Computed values

Within HSE06, rhombohedral NbHTeSe in R3m is found to have a calculated min. direct gap of 2.16 eV, a calculated band gap with SOC of 1.50 eV and a calculated min. direct gap (incl. SOC) of 2.07 eV.
Within HSE06, monoclinic Nb$_2$RbPSe$_{10}$ in Pc is found to have a calculated min. direct gap of 1.80 eV and a calculated band gap with SOC of 1.77 eV.
Within HSE06, SrGa2P2 in P21/c is found to have a calculated min. direct gap of 1.93 eV and a calculated band gap with SOC of 1.70 eV.
monoclinic arsenic triselenide in P2$_1$/m was studied in HSE06, where its calculated min. direct gap equals 1.04 eV and its calculated band gap with SOC equals 0.96 eV. Experiment gives As2Se3 (amorphous) an optical gap of 1.7 eV (optical absorption edge). Experiment gives As2Se3 (phase not stated) a smallest direct gap of 2.0 eV (single crystal, 300 K, optical absorption).
tetragonal AuK$_5$PoO$_2$ in P4/mmm was studied in HSE06, where its calculated min. direct gap equals 2.54 eV, its calculated band gap with SOC equals 1.74 eV and its calculated min. direct gap (incl. SOC) equals 2.10 eV.
CaLa2VO6 in R-3 was studied in HSE06, where its calculated min. direct gap equals 2.94 eV.
rhombohedral BaRb$_2$P$_2$O$_7$ in R32 was studied in HSE06, where its calculated min. direct gap equals 5.97 eV and its calculated band gap with SOC equals 5.96 eV.
orthorhombic Sn$_2$Na$_2$RbBr$_7$ in Imm2 was studied in r²SCAN+rVV10, where its calculated min. direct gap equals 1.27 eV and its calculated band gap with SOC equals 1.09 eV.
Within HSE06, monoclinic Sn$_2$PuRbF$_8$ in P2/m is found to have a calculated min. direct gap of 3.65 eV.
Within HSE06, Cs4BrCl3 in Pm-3m is found to have a calculated min. direct gap of 5.87 eV, a calculated band gap with SOC of 5.71 eV and a calculated min. direct gap (incl. SOC) of 5.71 eV.
Within HSE06, triclinic C$_{16}$H$_{17}$NO$_5$S in P$\bar{1}$ is found to have a calculated min. direct gap of 3.09 eV and a calculated band gap with SOC of 3.05 eV.
Within r²SCAN+U, monoclinic WCaF$_5$ in P2$_1$/c is found to have a calculated min. direct gap of 3.31 eV and a calculated band gap with SOC of 3.27 eV.
Within HSE06, trigonal ZrMn$_2$Sr$_3$O$_9$ in P$\bar{3}$m1 is found to have a calculated min. direct gap of 3.32 eV.
rhombohedral CuPCl in R$\bar{3}$m was studied in HSE06, where its calculated min. direct gap equals 1.45 eV and its calculated band gap with SOC equals 0.78 eV.
Within HSE06, Li3Mg2NpS6 in C2/m is found to have a calculated min. direct gap of 2.10 eV.
Within HSE06, monoclinic Yb$_3$Li$_4$Si$_2$N$_6$ in C2/m is found to have a calculated min. direct gap of 1.66 eV, a calculated band gap with SOC of 1.09 eV and a calculated min. direct gap (incl. SOC) of 1.16 eV.
CsAuNpTe3 in Cmcm was studied in r²SCAN+rVV10, where its calculated min. direct gap equals 0.64 eV and its calculated band gap with SOC equals 0.61 eV.
trigonal InZnTlCl$_6$ in P312 was studied in HSE06, where its calculated min. direct gap equals 4.29 eV, its calculated band gap with SOC equals 4.10 eV and its calculated min. direct gap (incl. SOC) equals 4.14 eV.
Within HSE06, orthorhombic GaCaB$_3$O$_7$ in Cmme is found to have a calculated min. direct gap of 6.95 eV and a calculated band gap with SOC of 6.75 eV.
monoclinic Lu$_5$CsSe$_8$ in C2/m was studied in HSE06, where its calculated min. direct gap equals 2.55 eV, its calculated band gap with SOC equals 2.21 eV and its calculated min. direct gap (incl. SOC) equals 2.41 eV.
Within HSE06, rhombohedral Bi$_2$AgCs$_5$ in R$\bar{3}$m is found to have a calculated min. direct gap of 1.49 eV, a calculated band gap with SOC of 0.78 eV and a calculated min. direct gap (incl. SOC) of 1.11 eV.
Within HSE06, monoclinic Ag$_2$Rb$_3$CsP$_2$ in Pm is found to have a calculated min. direct gap of 1.69 eV and a calculated band gap with SOC of 1.69 eV.
Within HSE06, RbYHgTe3 in Cmcm is found to have a calculated min. direct gap of 1.67 eV, a calculated band gap with SOC of 1.42 eV and a calculated min. direct gap (incl. SOC) of 1.42 eV.
monoclinic Zn$_2$CdRb$_2$O$_4$ in C2/m was studied in HSE06, where its calculated min. direct gap equals 2.62 eV and its calculated band gap with SOC equals 2.58 eV.
CoNa2Cl2F2 in C2/m, No. 12 was studied in HSE06, where its calculated min. direct gap equals 4.70 eV.
monoclinic Ho$_2$Na$_3$SbSe$_6$ in C2/m was studied in HSE06 (remark: 4f levels left out), where its calculated min. direct gap equals 3.03 eV, its calculated band gap with SOC equals 2.75 eV and its calculated min. direct gap (incl. SOC) equals 2.89 eV.
monoclinic MoVSr$_4$O$_8$ in C2/m was studied in HSE06, where its calculated min. direct gap equals 1.80 eV.
FeSi2 in Cmce was studied in GW (G0W0 from r²SCAN), where its calculated min. direct gap equals 1.20 eV, its quasiparticle weight at the valence band maximum equals 0.72 and its renormalisation factor Z at the conduction-band minimum equals 0.70. Experiment gives FeSi2 (Cmce) a smallest direct gap of 0.89 eV (β, 85 K, optical measurements).
YbNaCs$_2$Br$_6$ double perovskite was studied in HSE06, where its calculated min. direct gap equals 2.63 eV.
Within HSE06, tetragonal CuSr$_2$O$_2$Se in P4/mmm is found to have a calculated min. direct gap of 1.85 eV.
Within HSE06, monoclinic HfMgK$_2$Se$_4$ in P2/m is found to have a calculated min. direct gap of 1.79 eV, a calculated band gap with SOC of 1.64 eV and a calculated min. direct gap (incl. SOC) of 1.64 eV.
C13H14N2O4S2 in P21 was studied in HSE06, where its calculated min. direct gap equals 5.10 eV and its calculated band gap with SOC equals 4.91 eV.